When a substitutional germanium impurity at the gallium site in Ga2S3 (space group I4_1md, No. 109) (1/16 substitution) is calculated with DFT-PBEsol, the substitution energy is 1.92 eV.
We ran PET-MAD-S 1.6 (machine-learned potential) on a substitutional phosphorus impurity at the arsenic site in Na2RaAs2 (space group I4/mmm, No. 139) (1/18 substitution) and found that its substitution energy is 0.22 eV.
When a substitutional germanium impurity at the antimony site in Al6PAs4Sb (space group Pm, No. 6) (1/4 substitution) is calculated with hybrid DFT (HSE06) (remark: doubtful: it includes the strain energy of another functional's geometry), the substitution energy is 1.04 eV.
We ran r2SCAN+SOC on a substitutional lead impurity at the silver site (13-fold site) in Ag2Sn (space group P-62m, No. 189) (1/18 substitution) (remark: doubtful: it includes the strain energy of another functional's geometry) and found that its substitution energy is 0.53 eV.
We ran DFT (r2SCAN) on a substitutional fluorine impurity at the phosphorus site in chalcopyrite CdSnP2 (space group I-42d, No. 122) (1/16 substitution) and found that its substitution energy is -1.98 eV.
When F substituting for H in LiNiH3 (space group Pm-3m) (1 in 24) is calculated with hybrid DFT (HSE06) (remark: doubtful: it includes the strain energy of another functional's geometry), the substitution energy is -2.19 eV.
We ran DFT (LDA) on Cd substituting for Ag (site 2 of 2) in MgAg2SnSe4 (space group I-4) (1 in 8) (remark: doubtful: it includes the strain energy of another functional's geometry) and found that its substitution energy is -0.27 eV.
When a substitutional sulfur impurity at the carbon site (site 2 of 4) in Zr6NbMoC8 (space group C2/m, No. 12) (1/24 substitution) is calculated with DFT (r2SCAN) (remark: doubtful: the cell's symmetry or starting geometry may have kept it from a lower structure), the substitution energy is -1.02 eV.
We ran rMS-RPBEl on a substitutional titanium impurity at the chromium site in HfWCr4 (space group F-43m, No. 216) (1/16 substitution) (remark: doubtful: it includes the strain energy of another functional's geometry) and found that its substitution energy is -0.11 eV.
We ran DFT-PBEsol on B substituting for N in SiN2 (space group Pa-3) (1 in 16) (remark: doubtful: two programs disagree under PBEsol) and found that its substitution energy is 4.17 eV.
When a substitutional mercury impurity at the aluminum site (6-fold site) in Pt2Al3 (space group P-3m1, No. 164) (1/18 substitution) is calculated with PET-OMat-S (machine-learned potential), the substitution energy is 2.30 eV.
When Ga substituting for Mo in beta-MoB2 (space group R-3m) (1 in 8) is calculated with r2SCAN+SOC, the substitution energy is 3.32 eV.